DFT results

[r2SCAN+rVV10 on r2SCAN geometries] reconstructed clean m-HfO2(001) surface, subsequently with O exchanged for 2 F (2.8 per nm²), recoil ejection of HfF3 from the surface, HfF3 with its shared ligands kicked outward normal to the surface, its Hf bonded to 4 surface O atoms and its F atoms making 3 bonds to surface Hf, Hf 1.60 Å under the uppermost atom, 1.06 nm², 0 K (remark: not checked against measurements): frozen-atom removal energy (to take neutral HfF3 far away with every atom frozen) = 16.86 eV